Within DFT-r2SCAN, a C dangling bond (backed by three Si) near the interface of SiO2 on the polar faces of 4H-SiC (0.8 Å into the 4H-SiC from interface 2, the C face, (000-1), of 4H-SiC against SiO2, total charge 0, reaction: C-H + HCl → C-Cl + H2) (remark: one path at one site in one model; an end point may not be fully relaxed; not checked against measurements) is found to have a transition-state energy E_TS referenced to the isolated neutral passivated dangling bond and HCl(g) of 6.33 eV and an E(separated products) − E(separated reactants) of 2.01 eV.